Computed values

Q: What does HSE06 on r2SCAN geometries give for an O atom (bonded to 1 In, 2 Ga and 1 Zn; 2.62 Å from the defect) at interstitial H (charge -1; as H on metal; nearest metals Zn at 1.8 Å, In at 1.9 Å, Ga at 2.6 Å, Zn at 2.7 Å and Ga at 3.4 Å) in InGaZnO4 in a low-density amorphous state at 5.53 g/cm³ (remark: such values missed their lab check; a learned potential made the glass; usually not the lowest form at this charge; the sign means little, as η is near 1)?
A: The C_Q (e²qQ/h) of ¹⁷O is -2.85 MHz.